Computed values

At the DFT (LDA) level, Re_Si in Mg₂SiO₄ (space group No. 36) (sublattice concentration 1/6) (remark: doubtful: the moment doesn't fit the electron count, so bands are partly filled on this k-mesh) shows a total spin magnetic moment of the cell of 2.481 μ_B and a maximum spin magnetic moment on a single atom of 1.879 μ_B. At the DFT-PBEsol level, V_H⁰ (site 1 of 4) in AgC₂N₂H₄S (space group No. 2) (calculated in a cell of 60 atoms) shows a total spin magnetic moment of the cell of 1 μ_B and a maximum spin magnetic moment on a single atom of 0.207 μ_B. At the DFT-HSE06 level, V_Co⁰ in Sr₂CoOsO₆ (space group No. 87) (calculated in a cell of 40 atoms) shows a total spin magnetic moment of the cell of 17 μ_B and a maximum spin magnetic moment on a single atom of 3.150 μ_B. According to DFT-HSE06, As substituting for O (2-fold site) in Rb3NaW2O8 (space group P-3m1) (1 in 16) has a total spin magnetic moment of the cell of 1 μ_B and a maximum spin magnetic moment on a single atom of 0.366 μ_B. According to DFT-r2SCAN, a neutral Na vacancy (9-fold site) in Na4CdAs2 (space group R-3m) (28-atom cell) (remark: doubtful) has a total spin magnetic moment of the cell of 0.316 μ_B and a maximum spin magnetic moment on a single atom of 0.038 μ_B. According to mBEEF, a neutral In-on-P antisite (next to 1 Al, 2 Ga and 1 In) in In2GaAlP4 (space group Pc) (32-atom cell) (remark: doubtful: the moment doesn't fit the electron count, so bands are partly filled on this k-mesh) has a total spin magnetic moment of the cell of 1.333 μ_B and a maximum spin magnetic moment on a single atom of 0.211 μ_B. According to r²SCAN+D4, Cu_Cd (site 2 of 3) in Cd₂HgS₃ (space group No. 1) (sublattice concentration 1/12) (remark: doubtful: the moment doesn't fit the electron count, so bands are partly filled on this k-mesh) has a total spin magnetic moment of the cell of 0.833 μ_B and a maximum spin magnetic moment on a single atom of 0.292 μ_B. According to DFT-PBEsol, V_P⁰ (site 5 of 8) in ordered Ga₀.₆₂₅Al₀.₃₇₅P (space group No. 8) (calculated in a cell of 32 atoms) (remark: doubtful) has a total spin magnetic moment of the cell of 0.092 μ_B and a maximum spin magnetic moment on a single atom of 0.013 μ_B. According to DFT-PBEsol, Sr_Cs in Cs₂Li₂HfSe₄ (space group No. 21) (sublattice concentration 1/8) (remark: doubtful: the moment doesn't fit the electron count, so bands are partly filled on this k-mesh) has a total spin magnetic moment of the cell of 0.554 μ_B and a maximum spin magnetic moment on a single atom of 0.067 μ_B. At the DFT-r2SCAN level, As_O (site 1 of 4) in CuZnP₂O₇ (space group No. 5) (sublattice concentration 1/28) shows a total spin magnetic moment of the cell of 3 μ_B and a maximum spin magnetic moment on a single atom of 0.731 μ_B. According to r²SCAN+D3(BJ)-ATM, Mo_Ge in half-Heusler TiPtGe (space group No. 216) (12.5% Mo substitution) has a total spin magnetic moment of the cell of 2 μ_B and a maximum spin magnetic moment on a single atom of 1.162 μ_B. According to DFT-r2SCAN, Zr_Bi in a sheet of MgBi₂Te₄ (sublattice concentration 1/8) (remark: doubtful) has a total spin magnetic moment of the cell of 1 μ_B. At the r²SCAN+rVV10 level, Sb_Se (next to 5 Ba and 1 Ca) in ordered Ba₀.₇₅Ca₀.₂₅Se (space group No. 65) (sublattice concentration 1/16) shows a total spin magnetic moment of the cell of 1 μ_B and a maximum spin magnetic moment on a single atom of 0.523 μ_B. According to TM, Mg substituting for Ti in LiNbO3-type ZnTiO3 (space group R3c) (12.5% Mg) has a total spin magnetic moment of the cell of 1.999 μ_B and a maximum spin magnetic moment on a single atom of 0.142 μ_B. At the DFT-r2SCAN level, V_Sn⁰ in Sr₆SiSn₂ (space group No. 157) (calculated in a cell of 27 atoms) shows a total spin magnetic moment of the cell of 2 μ_B and a maximum spin magnetic moment on a single atom of 0.080 μ_B. At the DFT-r2SCAN level, Ru_V in α-Cu₃V₂O₈ (sublattice concentration 1/4) (remark: doubtful) shows a total spin magnetic moment of the cell of 3 μ_B and a maximum spin magnetic moment on a single atom of 0.801 μ_B. According to MS1, Sn substituting for Ga in AgZn2GaSe4 (space group Pm) (1 in 4) has a total spin magnetic moment of the cell of 0.986 μ_B and a maximum spin magnetic moment on a single atom of 0.184 μ_B. At the HISS level, V_Ru⁰ (site 1 of 2) in Ca₂Ru₂O₇ (space group No. 74) (calculated in a cell of 44 atoms) shows a total spin magnetic moment of the cell of 8 μ_B and a maximum spin magnetic moment on a single atom of 1.994 μ_B. At the WC level, a neutral Li interstitial in Li2TlMnBr6 (space group P-1) (30-atom cell) shows a total spin magnetic moment of the cell of 13 μ_B and a maximum spin magnetic moment on a single atom of 4.268 μ_B. According to MS1, Ge_Mo in α-MoO₃ (25% Ge substitution) has a total spin magnetic moment of the cell of 2 μ_B and a maximum spin magnetic moment on a single atom of 0.840 μ_B. At the r²SCAN+D3(BJ)-ATM level, P_Se in TeOSe (space group No. 11) (sublattice concentration 1/8) shows a total spin magnetic moment of the cell of 1 μ_B and a maximum spin magnetic moment on a single atom of 0.508 μ_B. At the DFT-PBEsol level, As substituting for Te (site 1 of 3) in MgTe (space group R3m) (1 in 21) (remark: doubtful) shows a total spin magnetic moment of the cell of 0.263 μ_B and a maximum spin magnetic moment on a single atom of 0.073 μ_B. According to HSE06+D3(BJ), S_N (site 1 of 2) in CoN₂O₂I (space group No. 62) (sublattice concentration 1/16) has a total spin magnetic moment of the cell of 1 μ_B. According to vdW-DF2, Oᵢ⁰ in RaMn₂O₃ (space group No. 12) (calculated in a cell of 36 atoms) has a total spin magnetic moment of the cell of 0.000 μ_B and a maximum spin magnetic moment on a single atom of 4.182 μ_B.